First-principles data

The V_Zn–Li_Zn center in wurtzite zinc oxide (P6₃mc) (lowest-energy configuration for each charge state) was studied in DFT-HSE06 (remark: not checked against measurements), where its ΔE_f (q = -1, E_F = E_VBM) at a hydrostatic volume change ΔV/V_0 = -1.5% equals 3 meV, its ΔE_f (q = -1, E_F = E_VBM) at a hydrostatic volume change ΔV/V_0 = +1.5% equals -29 meV, its strain-induced shift in formation energy under -2% in-plane biaxial strain on (001), q = -1, E_F = E_VBM equals -57 meV, its strain-induced shift in formation energy under +2% in-plane biaxial strain on (001), q = -1, E_F = E_VBM equals -67 meV, its formation enthalpy change of the defect in charge state -1 with uniaxial loading along [100] to -1% strain, preferred orientation, Fermi energy at the valence-band edge equals -21 meV and its formation enthalpy change of the defect in charge state -1 with uniaxial loading along [100] to +1% strain, preferred orientation, Fermi energy at the valence-band edge equals -21 meV. N(CH₃)₂ adsorbed on the Si-terminated (112) surface of tetragonal WSi₂ was studied in optB88-vdW//rev-vdW-DF2 (remark: the same calculation in rev-vdW-DF2 missed its lab check), where its ΔE_f (vs. CH₄(g), NH₃(g), H₂(g)) equals 0.48 eV. Within rev-vdW-DF2, the reaction RuO* → Ru* + O* on Ru/Si-terminated CsCl-type RuSi(110) (remark: this method puts whole depositions too far uphill) is found to have a reaction energy for separately adsorbed reactants and products of -0.24 eV. Na-for-Sn substitution in a freestanding 1T-phase SnS₂ monolayer was studied in DFT-HSE06 (remark: the same atoms are lower as another defect; a lower bound, as the guest's own compounds aren't counted; not checked against measurements), where its E_f (q = 0, Sn-rich, μ_Na = μ(bcc Na)) equals 2.04 eV and its E_f (q = 0, S-rich, μ_Na = μ(bcc Na)) equals 0.68 eV. the Rh2Si-terminated MnP-type RhSi(101) / 7 atomic planes of N-terminated rock-salt TiN(111) / Rh2Si-terminated MnP-type RhSi(101) junction (layers given from bottom to top, coincidence supercell of 4:14:4 surface cells, strain ≤ 3.8%, close-packed directions rotated by 8° then 8° from one crystal to the next, both leads in the same orientation) was studied in DFT-r2SCAN (remark: this method missed its lab check; an idealized interface; a lower structure may exist), where its W_ad between TiN and the overlying RhSi equals 1.95 J m-2. Within CCSD(T)//ωB97X-D3(BJ), the gas-phase dissociative ionization e⁻ + AlMe2(iPr) → AlMe2⁺ + iPr + 2 e⁻ (remark: not checked against measurements) is found to have a 0 K thermochemical threshold energy of 9.28 eV. the vapor-phase ligand metathesis of NbF₅ with TiCl₄ giving NbClF₄ and TiCl₃F was studied in collision-limit rate theory on PW6B95-D3(BJ)//ωB97X-D3(BJ) (remark: not checked against measurements; no saddle was found, and the real rate may be far lower; one step's saddle wasn't found in DFT), where its base-10 logarithm of an upper limit to the limiting high-pressure rate constant k_∞ in cm³ molecule⁻¹ s⁻¹ at 100 °C equals -9.8, its base-10 logarithm of an upper limit to the limiting high-pressure rate constant k_∞ in cm³ molecule⁻¹ s⁻¹ at 200 °C equals -9.7, its base-10 logarithm of an upper limit to the limiting high-pressure rate constant k_∞ in cm³ molecule⁻¹ s⁻¹ at 300 °C equals -9.6 and its base-10 logarithm of an upper limit to the limiting high-pressure rate constant k_∞ in cm³ molecule⁻¹ s⁻¹ at 400 °C equals -9.6. the reaction MoH2(EtCp)2* + O* → MoH2(cyclo[C(CHCH3)CHCHCHCH])(EtCp)* + OH* on Mo(110) was studied in r2SCAN+rVV10//rev-vdW-DF2 (remark: this method puts whole depositions too far uphill), where its reaction energy for separately adsorbed reactants and products equals 0.27 eV.